Calculated properties

Calculations on an O atom (bonded to 1 Ga and 2 Zn; 2.70 Å from the defect) at an O vacancy holding one H (charge +1; as H on metal; the missing O was bonded to 1 In, 1 Ga and 2 Zn; nearest metals Zn at 1.9 Å, In at 2.0 Å, Ga at 2.9 Å, Zn at 3.5 Å and Zn at 3.6 Å) in amorphous In-Ga-Zn oxide (In:Ga:Zn = 5:1:6) with LAK on r2SCAN geometries (remark: such values missed their lab check; a learned potential made the glass; includes a lasting rearrangement of the glass) yield a quadrupole coupling C_Q of ¹⁷O of -3.55 MHz.

Calculations on AlMe3 adsorbed on bare amorphous InGaZnO4 (associative (non-dissociative) adsorption at 0.86 nm⁻²) with RPBE-D3//r2SCAN+rVV10 (remark: not checked against measurements; one small patch, and a learned potential made the glass; at best metastable, as a reacted form is lower in r2SCAN+rVV10) yield an adsorption energy (against half a free Al2Me6 molecule) of -1.51 eV.

Calculations on NH3 adlayer on Si-terminated TaSi2(10-12) (supercell area of 1.53 nm²) with r2SCAN+rVV10//rev-vdW-DF2 (remark: not checked against measurements) yield a mean adsorption energy per adsorbate (negative if bound) (0.7 per nm²) of -0.98 eV, a mean adsorption energy per adsorbate (negative if bound) (2.6 per nm²) of -0.77 eV, a mean adsorption energy per adsorbate (negative if bound) (3.9 per nm²) of -0.64 eV, a mean adsorption energy per adsorbate (negative if bound) (4.6 per nm²) of -0.56 eV and a mean adsorption energy per adsorbate (negative if bound) (5.2 per nm²) of -0.48 eV.

Calculations on wurtzite Ga0.75Sc0.25N doped with 12.5% Y on the cation sites (no applied stress, one SQS realization with cell contents Ga30Sc12Y6N48, uniformly poled (one domain)) with DFT (r2SCAN) (remark: not checked against measurements) yield a piezoelectric constant e33 of 2.12 C/m², a piezoelectric constant e31 of -0.60 C/m², a piezoelectric constant e15 of -0.24 C/m² and a piezoelectric constant e31,f of a clamped film of -1.86 C/m².

With r2SCAN+rVV10, we obtain for an adsorbed Ru monomer on TiN(111) precovered with one monolayer of F in the positions of the next N atoms (surface reactions not excluded) (remark: this method missed its lab check; it reacts with the surface, and a lower structure may well be missing; an idealized termination) a binding energy against the free atom (positive if bound) of 2.60 eV.

Calculations on Cu in place of one W atom 4.6 Å below the W(100) surface with r2SCAN+rVV10 on rescaled rev-vdW-DF2 geometries (remark: the same calculation in rev-vdW-DF2 missed its lab check on pure metals) yield a substitution energy (Cu taken from solid Cu, W returned to solid W) of 1.77 eV.

With binary-encounter-Bethe (BEB) theory on Hartree-Fock orbitals with an ωB97M-V threshold, we obtain for gaseous Si(NMe2)(OEt) (name: (dimethylamido)(ethoxo)silicon) (remark: not checked against measurements) an electron-impact ionization rate coefficient (Maxwellian electrons, kT = 2 eV) of 5.6e-16 m³/s, an electron-impact ionization rate coefficient (Maxwellian electrons, kT = 3 eV) of 3.9e-15 m³/s, an electron-impact ionization rate coefficient (Maxwellian electrons, kT = 5 eV) of 2.3e-14 m³/s and an electron-impact ionization rate coefficient (Maxwellian electrons, kT = 10 eV) of 1.2e-13 m³/s.

With r2SCAN+rVV10, we obtain for Al0.75Sc0.25N:La (16.7 cat%), layered hexagonal structure with the layers fixed flat (pinned to the wurtzite polymorph's (0001) surface mesh, biaxial in-plane strain of +2%, cation disorder from a single Al28Sc12La8N48 SQS) a volume per cation site of 24.21 Å³, a c/a ratio of 1.384 and a mean in-plane stress (positive if tensile) of -9.9 GPa.

With LAK on r2SCAN geometries, we obtain for an O atom (bonded to 3 In; 3.83 Å from the defect) at interstitial H (charge -1; as a hydroxyl; nearest metals In at 2.6 Å, In at 2.7 Å, In at 2.8 Å, In at 2.8 Å and In at 3.1 Å) in amorphous In2O3 (a-In2O3) (remark: such values missed their lab check; a learned potential made the glass; it may ionize in a larger cell; metals trap two of the electrons, and in HSE06 such forms are almost never as stable as charge +1; includes a lasting rearrangement of the glass) a quadrupole coupling C_Q of ¹⁷O of 4.28 MHz.

Calculations on a free-standing (111) film of 4 cation layers cut from monoclinic (P21/c) ZrO2 (bare) with r2SCAN+rVV10 (remark: not checked against measurements; the k-mesh can miss a band edge) yield an electron affinity (from the bulk band edge, mean of both faces) of 3.08 eV.

With hybrid DFT (HSE06), we obtain for Au on Si's site next to N on Si's site in diamond cubic Si (space group Fd-3m) (charge 0, spin 1, about C3v symmetry, nucleus: Si with 4 Si at 2.34 to 2.36 Å, 3.84 Å from the atom with the most spin, mean of 6 alike) (remark: the ground state is unsure; the isotropic part lacks core polarization) a principal ²⁹Si hyperfine value (smallest in size) of -5.78 MHz, a principal ²⁹Si hyperfine value (middle in size) of -6.12 MHz and a principal ²⁹Si hyperfine value (largest in size) of -12.3 MHz.

Calculations on gaseous [NiCl2]2 with ωB97M-V//PBE0-D3(BJ) (remark: spin-contaminated; a ground state's spin is unsure) yield a ground-state spin multiplicity of 1.